Simulation summary

1. InGa2As3 [C2221], (110) surface, 16.5 Å film: HSE06 theoretical smallest direct gap 1.556 eV
2. BaAu3Bi3 [P63/m, No. 176], (0001) face, 7.2-Å-thick slab: HSE06 theoretical smallest direct gap 0.820 eV
3. RbK3Na2As2 [P3m1], (11-20) surface, 5.3 Å film: HISS theoretical smallest direct gap 0.683 eV
4. Pb4CdS5 [I4, No. 79], (110) face, 6.5-Å-thick slab: HISS theoretical smallest direct gap 2.917 eV
5. K2CdSiTe4 [I-42m], (100) surface, 8.5 Å film: HSE06 theoretical smallest direct gap 2.559 eV
6. MgPb2SSe2 [Imm2], (100) surface, 4.1 Å film: HSE06 theoretical smallest direct gap 2.670 eV
7. Sr2HgAsSb [Cmc21, No. 36]: SCAN (remark: doubtful: the gap is so narrow that the bands may be crossed or inverted) theoretical smallest direct gap 0.034 eV
8. Hg3SSe2 [Cmc21, No. 36], (100) face, 19.2-Å-thick slab: N12-SX theoretical smallest direct gap 0.740 eV
9. InGa3P3As [R3m], (11-20) surface, 9.9 Å film: HSE06 theoretical smallest direct gap 1.869 eV
10. SrAsH [P21/m, No. 11]: HISS theoretical smallest direct gap 1.694 eV, hole mass (harmonic mean over directions) 0.290 m_e
11. ZnRe2O8 [P-3m1, No. 164], 2D slab, 2 layers thick: HSE03 theoretical smallest direct gap 5.151 eV
12. K2HgCl4 [C2/m, No. 12], (001) face, 20.6-Å-thick slab: HSE06 theoretical smallest direct gap 4.151 eV